Computed values

Crystal & Symmetry & Case & Functional & Remark & Substitution energy [eV] \\
\hline
anti-CdI2-type Ti$_{2}$O & - & tungsten-on-titanium substitution (WTi), substituted fraction x = 1/18 & PET-OMAD-S (machine-learned potential) & - & 2.2 \\
1T-VSe2 & P-3m1 & Si substituting for Se, 1 in 18 & PET-OMat-S (machine-learned potential) & doubtful: it includes the strain energy of another functional's geometry & 2.3 \\
Mg$_{2}$AuSn & P4/mmm & silver-on-gold substitution (AgAu), substituted fraction x = 1/8 & MS1 & doubtful: it includes the strain energy of another functional's geometry & 0.8 \\
Sr$_{5}$Au$_{4}$Ge & P4/mmm & lanthanum-on-strontium substitution (LaSr) (site 3 of 3), substituted fraction x = 1/20 & r2SCAN+D3(BJ) & doubtful & -0.3 \\
KCu2NbSe4 & Pm & Te substituting for Se (next to 1 Cu and 1 Nb), 1 in 16 & vdW-DF-cx & doubtful: it includes the strain energy of another functional's geometry & 0.7 \\
TaV$_{3}$Te$_{8}$ & P-6m2 & antimony-on-tellurium substitution (Sb$_{\mathrm{Te}}$) (site 4 of 4), substituted fraction x = 1/24 & r2SCAN+D3(BJ) & - & 0.8 \\
W$_{3}$MoS$_{5}$Te$_{3}$ & P3m1 & bismuth-on-tellurium substitution (BiTe) (site 1 of 3), substituted fraction x = 1/9 & vdW-DF3-opt2 & doubtful: it includes the strain energy of another functional's geometry & 0.9 \\
B8 MgTe & - & vanadium-on-magnesium substitution, substituted fraction x = 1/36 & DFT (PBEsol) & - & 1.6 \\
SnAl$_{4}$O$_{7}$ & Pmn2$_{1}$ & gold-on-tin substitution (AuSn), substituted fraction x = 1/4 & HSE06 hybrid DFT & - & 4.5 \\
Nb$_{3}$Au$_{2}$ & I4/mmm & lanthanum-on-niobium substitution (LaNb) (next to 5 Au and 9 Nb), substituted fraction x = 1/15 & r2SCAN meta-GGA & - & 1.2 \\
Te$_{4}$O$_{9}$ & R-3 & palladium-on-tellurium substitution (PdTe) (6-fold site), substituted fraction x = 1/8 & HSE06 hybrid DFT & doubtful: it includes the strain energy of another functional's geometry & 6.4 \\
BaIrIn$_{4}$ & Pmma & gallium-on-indium substitution (GaIn) (next to 2 Ir), substituted fraction x = 1/16 & PET-MAD-S 1.6 (machine-learned potential) & - & -0.3 \\
Sr3ZnPtO6 & R-3c & Sb substituting for Pt, 1 in 4 & DFT-LDA & doubtful: it includes the strain energy of another functional's geometry & 0.5 \\
Fr$_{5}$AuBr$_{4}$ & Fmmm & sulfur-on-bromine substitution (SBr) (site 2 of 2), substituted fraction x = 1/12 & HSE06 hybrid DFT & doubtful: the run may have ended in a false, metastable or unconverged electronic or spin state & 3.0 \\
N-phase NaNbO$_{3}$ & - & cadmium-on-sodium substitution (CdNa), substituted fraction x = 1/8 & MS-PBEl & doubtful: it includes the strain energy of another functional's geometry & 3.3 \\
Zn$_{2}$HfO$_{4}$ & Pbam & tantalum-on-hafnium substitution (TaHf), substituted fraction x = 1/4 & MACE-MPA-0 (machine-learned potential) & - & 2.0 \\